First-principles data

| Compound | Space group | System | Functional | Remark | Result |
|---|---|---|---|---|---|
| HgInAsSe | R3m, No. 160 | F_Se | HSE06 hybrid DFT | - | transition level above valence band (+1/0) 0.20 eV; transition level below conduction band (+1/0) 0.00 eV |
| Ga₂TeS₄ | I4/m, No. 87 | Vac_Te | r2SCAN+rVV10 with HSE06 band edges | further charges may be stable | transition level above valence band (0/-2) 0.39 eV; transition level below conduction band (0/-2) 2.19 eV |
| SrMg₂Sb₂ | P-3m1, No. 164 | Srᵢ | HSE06 hybrid DFT | further charges may be stable | transition level above valence band (+2/+1) 1.41 eV; transition level below conduction band (+2/+1) 0.09 eV; transition level above valence band (+1/0) 1.48 eV; transition level below conduction band (+1/0) 0.02 eV |
| Ti₃W(PO₄)₆ | R3, No. 146 | C_O, crystallographic site 9b, atomic coordinates (0.18, 0.72, 0.83) | r2SCAN with HSE06 band edges | further charges may be stable | transition level above valence band (+4/+3) 1.27 eV; transition level below conduction band (+4/+3) 2.66 eV; transition level above valence band (+3/+2) 1.56 eV; transition level below conduction band (+3/+2) 2.37 eV; transition level above valence band (+2/+1) 2.33 eV; transition level below conduction band (+2/+1) 1.60 eV |
| SrCaMgSbAs | Cmc2₁, No. 36 | Vac_Sb | r2SCAN+rVV10 with HSE06 band edges | - | transition level above valence band (+2/+1) 0.45 eV; transition level below conduction band (+2/+1) 1.11 eV; transition level above valence band (+1/0) 1.42 eV; transition level below conduction band (+1/0) 0.14 eV |
| Cu₃TaTe₄ (copper tantalum telluride) | P-43m, No. 215 | Vac_Cu | r2SCAN+rVV10 with HSE06 band edges | - | transition level above valence band (0/-1) 0.10 eV; transition level below conduction band (0/-1) 1.62 eV |
| hafnon (hafnium silicate) | - | Hf_Si | HSE06 hybrid DFT | - | transition level above valence band (0/-2) 6.56 eV; transition level below conduction band (0/-2) 0.68 eV; transition level above valence band (-2/-4) 7.18 eV; transition level below conduction band (-2/-4) 0.06 eV |
| diamond cubic silicon | - | S_Si-Zn_Si complex | HSE06 hybrid DFT | at or just beyond a band edge in HSE06 | transition level above valence band (0/-1) 1.24 eV; transition level below conduction band (0/-1) -0.10 eV |
| quartz-type gallium phosphate | - | Vac_O, direct coordinates 0.09 0.68 0.27, Wyckoff symbol 6c | DD-RSH-CAM | further charges may be stable | transition level above valence band (+2/0) 4.54 eV; transition level below conduction band (+2/0) 4.99 eV |
| Na₃NdSc₂Te₆ | C2/m, No. 12 | Zr_Sc | HSE06 hybrid DFT | 4f levels left out | transition level above valence band (+1/0) 1.03 eV; transition level below conduction band (+1/0) 0.49 eV |
| PbFCl-type NdSF | - | Vac_Nd | HSE06 hybrid DFT | further charges may be stable; 4f levels left out | transition level above valence band (+3/+1) 0.32 eV; transition level below conduction band (+3/+1) 1.84 eV; transition level above valence band (+1/-1) 1.10 eV; transition level below conduction band (+1/-1) 1.06 eV; transition level above valence band (-1/-3) 1.36 eV; transition level below conduction band (-1/-3) 0.79 eV |
| BaSr2As2 | P-3m1 | interstitial Sr | r2SCAN+rVV10 with HSE06 band edges | further charges may be stable | transition level above valence band (+2/+1) 1.84 eV; transition level below conduction band (+2/+1) 0.18 eV; transition level above valence band (+1/0) 1.98 eV; transition level below conduction band (+1/0) 0.04 eV |
| Mg₂ZnP₂ | P3m1, No. 156 | Al_Zn | HSE06 hybrid DFT | - | transition level above valence band (+1/0) 1.65 eV; transition level below conduction band (+1/0) 0.00 eV |
| Cu₂WO₄ | P-1, No. 2 | Cuᵢ | r2SCAN with HSE06 band edges | - | transition level above valence band (+1/0) 1.59 eV; transition level below conduction band (+1/0) 0.75 eV |
| Ca₂GeSiN₄ | I-4, No. 82 | Ca_Ge | HSE06 hybrid DFT | - | transition level above valence band (+4/+3) 0.37 eV; transition level below conduction band (+4/+3) 4.64 eV; transition level above valence band (+3/+1) 0.71 eV; transition level below conduction band (+3/+1) 4.30 eV; transition level above valence band (+1/0) 0.99 eV; transition level below conduction band (+1/0) 4.02 eV |
| LiGaSi₂O₆ clinopyroxene | C2/c, No. 15 | Sn_Ga | r2SCAN with HSE06 band edges | The perfect crystal gains by a distortion that a defect or a carrier set off in another calculation, so it is probably unstable at 0 K, and these numbers are for the undistorted form | transition level above valence band (+1/-1) 5.07 eV; transition level below conduction band (+1/-1) 1.45 eV |
| CaGe2O5 | Pbam | Ca on Ge's site, site 4h at 0.11 0.65 0.5 | r2SCAN with HSE06 band edges | further charges may be stable | transition level above valence band (-1/-2) 2.51 eV; transition level below conduction band (-1/-2) 2.37 eV |
| BaSb₂O₆ (barium antimonate) | P-31m, No. 162 | Vac_Sb | HSE06 hybrid DFT | - | transition level above valence band (0/-1) 2.65 eV; transition level below conduction band (0/-1) 2.18 eV; transition level above valence band (-1/-3) 3.60 eV; transition level below conduction band (-1/-3) 1.23 eV; transition level above valence band (-3/-4) 4.55 eV; transition level below conduction band (-3/-4) 0.28 eV |
| Zn2TeSe | P3m1 | Te vacancy | HSE06 hybrid DFT | further charges may be stable | transition level above valence band (+2/0) 0.53 eV; transition level below conduction band (+2/0) 0.97 eV |
| ZnGa2O4 | Imma | Ga on Zn's site | HSE06 hybrid DFT | - | transition level above valence band (+1/0) 3.34 eV; transition level below conduction band (+1/0) 0.03 eV |
| RbDyO₂ | R-3m, No. 166 | Oᵢ | HSE06 hybrid DFT | 4f levels left out | transition level above valence band (+1/0) 0.67 eV; transition level below conduction band (+1/0) 4.41 eV; transition level above valence band (0/-2) 3.26 eV; transition level below conduction band (0/-2) 1.82 eV |
| hexagonal lanthanum oxide | P-3m1, No. 164 | Si_La-Hᵢ complex | r2SCAN meta-GGA | - | transition level above valence band (+2/0) 2.77 eV; transition level above valence band (0/-2) 4.01 eV |
| InAlTe3 | Cc | F on Te's site, site 4a at 0.39 0.43 0.65 | HSE06 hybrid DFT | further charges may be stable | transition level above valence band (+1/-1) 0.67 eV; transition level below conduction band (+1/-1) 0.93 eV |
| BaMg(CO₃)₂ (barium magnesium carbonate) | R-3, No. 148 | Vac_Mg | r2SCAN with HSE06 band edges | - | transition level above valence band (-1/-2) 1.95 eV; transition level below conduction band (-1/-2) 4.30 eV |
| SiC (silicon carbide) | P3m1, No. 156 | Vac_C, 1c site (2/3, 1/3, 0.95) | HSE06 hybrid DFT | - | transition level above valence band (+2/+1) 1.59 eV; transition level below conduction band (+2/+1) 1.04 eV; transition level above valence band (+1/0) 1.70 eV; transition level below conduction band (+1/0) 0.93 eV |
| double perovskite lanthanum magnesium titanate | - | N_O, Wyckoff 4e, x = 0.26, y = 0.71, z = 0.04 | HSE06 hybrid DFT | further charges may be stable | transition level above valence band (+3/+2) 1.47 eV; transition level below conduction band (+3/+2) 3.47 eV; transition level above valence band (+2/0) 1.56 eV; transition level below conduction band (+2/0) 3.38 eV; transition level above valence band (0/-1) 1.73 eV; transition level below conduction band (0/-1) 3.21 eV |
| rhombohedral barium titanate | - | Cu_Ti | DD-RSH-CAM | further charges may be stable | transition level above valence band (-1/-2) 0.87 eV; transition level below conduction band (-1/-2) 4.35 eV; transition level above valence band (-2/-3) 4.53 eV; transition level below conduction band (-2/-3) 0.69 eV |
| CaCuSb | P6₃/mmc, No. 194 | Sn_Sb | HSE06 hybrid DFT | - | transition level above valence band (0/-1) 0.00 eV; transition level below conduction band (0/-1) 0.29 eV |
| P-phase copper(I) tetrathiomolybdate | - | Vac_S | r2SCAN+rVV10 with HSE06 band edges | - | transition level above valence band (+1/0) 0.45 eV; transition level below conduction band (+1/0) 1.37 eV |
| BPS4 | I222 | F on S's site | DD-RSH-CAM | - | transition level above valence band (+1/0) 1.53 eV; transition level below conduction band (+1/0) 2.42 eV; transition level above valence band (0/-1) 2.13 eV; transition level below conduction band (0/-1) 1.82 eV |
| Ag₂CdSiTeSe₃ | Cm, No. 8 | In_Cd | r2SCAN+rVV10 with HSE06 band edges | further charges may be stable | transition level above valence band (+1/-1) 1.10 eV; transition level below conduction band (+1/-1) 0.11 eV |
| Sn(IO₃)₄ (tin(IV) iodate) | P-1, No. 2 | Cr_Sn | HSE06 hybrid DFT | further charges may be stable | transition level above valence band (+1/0) 0.75 eV; transition level below conduction band (+1/0) 3.46 eV; transition level above valence band (0/-1) 1.11 eV; transition level below conduction band (0/-1) 3.10 eV |